With rev-vdW-DF2//r2SCAN+rVV10, we obtain for the etch step (*Ge)2(*GeCl)SiCl + Cl2(g) → (*Ge)2SiCl2 + *GeCl2 (Cl2 breaking the Si-Ge dimer bond) on (100)-oriented Si₀.₅Ge₀.₅ with a 2×1 surface whose dimer atoms each carry one Cl (attack on the 2.46 Å bond of the Si with pre-reaction bonds to Cl (2.04 Å) and Ge (2.38, 2.39, 2.46 Å), in a cell of 1.22 nm²) (remark: not checked against measurements; one random arrangement of the alloy) an energy change on adsorption of the intact reactant (negative if bound) of -0.21 eV and a reaction energy from separated reactants to product of -1.60 eV. Calculations on the reaction O-H* + SiHMe3 → O-SiMe3* + H2 (first ligand exchange) on (101) surface of α-cristobalite SiO₂ with 4.9 Q³ silanols per nm² (in-plane supercell area of 1.63 nm²) with RPBE//r2SCAN+rVV10 (remark: not checked against measurements) yield an energy change on reactant adsorption (adsorbed minus separated) of 0.16 eV, a reaction energy after byproduct desorption, relative to the separated reactants of -0.66 eV, a reaction energy ΔEr before product desorption, referenced to the separated reactants of -0.62 eV and a desorption energy of the gas-phase product of -0.03 eV. With r2SCAN+rVV10, we obtain for the reaction ZrCl4 → ZrCl3* + Cl* (dissociative adsorption) on bare wurtzite ZnO(10-10) (in-plane supercell area of 1.34 nm²) (remark: not checked against measurements) an energy change on reactant adsorption (adsorbed minus separated) of -4.16 eV and a reaction energy relative to the separated reactants of -3.84 eV. With RPBE//r2SCAN+rVV10, we obtain for the reaction Si-H* + NiCp2 → Si-Ni(C5H5)* + CpH (ligand exchange on a hydrogen-ended surface) on Si(100) (2×1) surface with two H per dimer, one on each dimer atom (A = 1.18 nm² per surface cell) (remark: not checked against measurements) an energy of adsorption before reaction, with negative values for bound states of 0.36 eV, a net reaction energy including product desorption, from separated reactants to separated products of 0.21 eV and an energy of the adsorbed products relative to the separated reactants, before desorption of 1.04 eV. Calculations on the reaction SiH2(NEt2)2 → SiH2(NEt2)* + NEt2* (dissociative adsorption) on bare α-Al2O3(0001) (in-plane supercell area of 1.37 nm²) with HSE06-D3(BJ)//r2SCAN+rVV10 (remark: not checked against measurements) yield an energy change on reactant adsorption (adsorbed minus separated) of -3.59 eV, a reaction energy relative to the separated reactants of -2.15 eV and a reaction energy from the separated reactants to the product, at the best site found of -2.34 eV. With r2SCAN+rVV10, we obtain for the reaction H2(g) + F* → H* + HF(g) (exchange with a surface group; the two bonds swap partners) at a surface Ge atom on Ge(001) surface with a 2×1 surface unit cell and F termination (A = 2.56 nm² per surface cell) (remark: not checked against measurements) an energy of adsorption before reaction, with negative values for bound states of -0.10 eV, a net reaction energy including product desorption, from separated reactants to separated products of 0.15 eV, an energy of the adsorbed products relative to the separated reactants, before desorption of -0.40 eV and a desorption energy of the gaseous product of 0.55 eV. Calculations on the reaction N-H* + SiH3(NEt2) → N-SiH3* + HNEt2 (first ligand exchange) on β-Si3N4(0001) with 6.0 NH2 and 6.0 NH per nm² (1.50 nm² cell) with HSE06-D3(BJ)//r2SCAN+rVV10 with a CCSD(T) cluster correction (remark: not checked against measurements) yield an energy change on reactant adsorption (adsorbed minus separated) of -0.56 eV, a reaction energy after byproduct desorption, relative to the separated reactants of -0.47 eV, a reaction energy ΔEr before product desorption, referenced to the separated reactants of -0.76 eV and a desorption energy of the gas-phase product of 0.29 eV. With ωB97M-V//r2SCAN+rVV10, we obtain for the reaction O-H* + Ti(OEt)4 → O-Ti(OEt)3* + EtOH (first ligand exchange) on anatase TiO₂(001) surface hydroxylated with 4.7 singly coordinated (terminal) OH per nm² (A = 1.28 nm² per surface cell) (remark: not checked against measurements) an energy of adsorption before reaction, with negative values for bound states of -2.37 eV and an E(separated products, best site found) − E(separated reactants) of -1.65 eV. With r2SCAN+rVV10, we obtain for the reaction CCl4(g) → CCl3* + Cl* (dissociative adsorption; CCl3 goes to the As atom and Cl to the Ga atom) at a threefold atom at the trench's edge and the dimer atom that it bears (bare Ga and bare As) on clean GaAs(001)(2×4)-β2 (A = 2.55 nm² per surface cell) (remark: not checked against measurements; a carrier lies partly on the slab's underside) an energy of adsorption before reaction, with negative values for bound states of -0.53 eV and a reaction energy relative to the separated reactants of -2.28 eV. With RPBE//r2SCAN+rVV10, we obtain for the etch step CH3Cl(g) → CH3 (on 3 Ti) + Cl (on 3 Ti) (CH3Cl breaking its C-Cl bond) on TiN(111), Ti-terminated, no adsorbates (surface area of 0.93 nm² per cell) (remark: not checked against measurements; its electronic state is in doubt; r2SCAN+rVV10's magnetism here may be an artefact) an energy of adsorption before the reaction step (negative if bound) of -0.15 eV and a reaction energy from the separated reactants to the product of -3.57 eV. With rev-vdW-DF2//r2SCAN+rVV10, we obtain for the reaction H2O(g) + C2H5* → OH* + C2H6(g) (exchange with a surface group; the molecule's H atom bonds to the surface group's C atom, and the rest of the molecule stays on the surface) at a surface Ga atom on otherwise adsorbate-free GaN(112̄0) surface (next to an H-covered N atom, in-plane cell area 1.14 nm²) (remark: not checked against measurements) an energy of adsorption before reaction, with negative values for bound states of -1.41 eV, a net reaction energy including product desorption, from separated reactants to separated products of -0.17 eV, an E(separated products, best site found) − E(separated reactants) of -0.89 eV, an energy of the adsorbed products relative to the separated reactants, before desorption of -0.58 eV and a desorption energy of the gaseous product of 0.41 eV. Calculations on the reaction NH2(g) + H* → NH3(g) (abstraction by a radical) at a surface N atom on AlN (0001̄) surface, H-covered (3/4 of top-layer atoms capped by H, 1.00 nm² supercell) with r2SCAN+rVV10 (remark: not checked against measurements) yield an energy change on reactant adsorption (adsorbed minus separated) of -0.57 eV, a reaction energy after byproduct desorption, relative to the separated reactants of -0.08 eV, a reaction energy ΔEr before product desorption, referenced to the separated reactants of -0.52 eV and a desorption energy of the gas-phase product of 0.44 eV.